Simulation summary

Calculations on ordered Hf$_{0.5}$Zr$_{0.5}$Mn$_2$ (F$\bar{4}$3m) with LDA yield a magnetic moment per atom of 0.4 μ_B/atom.
Calculations on NiRhIrTa (Pmmm) (using the HfIrRhNi cell parameters) with r²SCAN yield a magnetic moment per atom of 0.2 μ_B/atom.
Calculations on manganese(II) telluride (F$\bar{4}$3m) with HSE06 yield a magnetic moment per atom of 2.5 μ_B/atom.
With r²SCAN, we obtain for NiZrO3 (R-3) (+0.5% biaxial strain in the (10-10) plane) a magnetic moment per atom of 0.4 μ_B/atom.